When the point defect Al_Hg (site 1 of 3) in Hg₃Zn₄Te₇ [P1] (1 in 6) is calculated with DFT-r2SCAN, the lattice parameter a is 4.447 Å, the cell parameter along the b axis is 9.977 Å, the lattice parameter c is 10.95 Å, the average of the 4 shortest interatomic distances from the doping site is 2.654 Å and the relative change in mean atomic volume is -0.162 %. We ran DFT-PBEsol on the point defect La_Eu (site 3 of 3) in B-type Eu₂O₃ (1 in 12) and found that its lattice parameter a is 13.98 Å, its cell parameter along the b axis is 3.606 Å, its lattice parameter c is 8.762 Å, its average of the 6 shortest interatomic distances from the doping site is 2.440 Å and its relative change in mean atomic volume is 1.075 %. When Yb substituting for Si (site 2 of 2) in moganite (SiO2) [C2/c] (1 in 12) is calculated with DFT-r2SCAN, the lattice parameter a is 13.70 Å, the cell parameter along the b axis is 5.126 Å, the lattice parameter c is 8.825 Å, the average of the 4 shortest interatomic distances from the doping site is 2.024 Å and the relative change in mean atomic volume is 7.428 %. When the point defect As_Ge (9-fold site) in NiCo₂Ge₂ [Pmma] (1 in 12) is calculated with DFT-r2SCAN, the lattice parameter a is 4.919 Å, the cell parameter along the b axis is 3.779 Å, the lattice parameter c is 6.588 Å, the average of the 9 shortest interatomic distances from the doping site is 2.470 Å and the relative change in mean atomic volume is 0.090 %.